DFT results

[DFT-HSE06] strontium metatantalate (SrTa2O6) (P4/m, No. 83): formation energy from the elements = -3.1 eV per atom
[DFT-r2SCAN] Ca2C3H3IBr3 (P-3): formation energy from the elements = -1.2 eV per atom
[DFT-r2SCAN] MnAl30GeO48 (P1): formation energy from the elements = -3.1 eV per atom
[r²SCAN+rVV10] Ba3AlO3NHF (P212121, No. 19): formation energy from the elements = -2.7 eV per atom
[DFT-r2SCAN] Sr2AuO2Cl (R-3m, No. 166): formation energy from the elements = -2.3 eV per atom
[r²SCAN+rVV10] NaZnGa3GeTe4 (P213): formation energy from the elements = -0.4 eV per atom
[DFT-HSE06] rutile TiO2 (P42/mnm): formation energy from the elements = -3.2 eV per atom; vs experiment: formation enthalpy -912 kJ/mol, or -3.15 eV/atom (rutile, 298 K)
[r²SCAN+rVV10] La4Ir9B2 (P-3m1, No. 164): formation energy from the elements = -0.8 eV per atom
[r²SCAN+rVV10] CuAu-I ordered InGaAs2 (P-4m2): formation energy from the elements = -0.4 eV per atom
[DFT-r2SCAN] K2BaGe4B14N14 (P1): formation energy from the elements = -1.2 eV per atom
[DFT-r2SCAN] TaP (P63/mmc): formation energy from the elements = -0.9 eV per atom
[DFT-r2SCAN] Ir2Ge5 (C2/c, No. 15): formation energy from the elements = -0.1 eV per atom